First-principles data

[r2SCAN meta-GGA] AgIrVO6 (P-31c): g(EF) = 0.21 per eV per atom
[r2SCAN meta-GGA] orthorhombic NiPtZn (Amm2): g(EF) = 0.50 per eV per atom
[r2SCAN meta-GGA] orthorhombic PaTcH5 (Immm): g(EF) = 0.19 per eV per atom
[r2SCAN meta-GGA] tetragonal Ca4Ni3In16 (P4/mmm): g(EF) = 0.38 per eV per atom